Simulation summary

Ba2TeSe5 [Cm]; r²SCAN+rVV10 and r²SCAN (remark: signs depend on the cell's orientation); piezoelectric stress coefficient (e11) -0.04 C/m²; piezoelectric stress coefficient (e12) -0.02 C/m²; piezoelectric stress coefficient (e13) 0.03 C/m²; piezoelectric stress coefficient (e15) 0.09 C/m²; piezoelectric stress coefficient (e24) -0.17 C/m²; piezoelectric stress coefficient (e26) 0.07 C/m²
rhombohedral B1 Be2 F2 K1 O3 [R32, No. 155], at T = 300 K; r²SCAN; frequency below which heat is carried (50%) 326 cm-1; frequency below which heat is carried (90%) 592 cm-1
monoclinic Al2 As3 Ga1 [Cc, No. 9]; r²SCAN; Frohlich mass (hole) 0.52 m_e; Frohlich mass (electron) 0.38 m_e
Pd5SnP [P4/mmm]; PBEsol + SOC; plasma energy 4.4 eV; root mean square Fermi speed 0.53 ×10⁶ m/s; states of both spins at Fermi level 0.41 per eV per atom; electron phonon coupling lambda 0.32; transport electron phonon coupling 0.34; phonon energy below which half of the transport coupling lies 12 meV